At the transition-state theory on HSE06-D3(BJ)//r2SCAN+rVV10 level, WF6 adsorbed on amorphous SiO2 with a methylated surface, used as a model of SiOCH, having 2.8 Si-CH3 and 1.4 OH per square nanometer (10 Pa gas pressure, 1.45 nm² cell) (remark: not checked against measurements; one patch of a glass that a learned potential made; the slab may have a lower form) shows a log10 of the equilibrium site occupancy (fraction of sites) by the intact molecule at 250 °C, neglecting reactions of -7.0.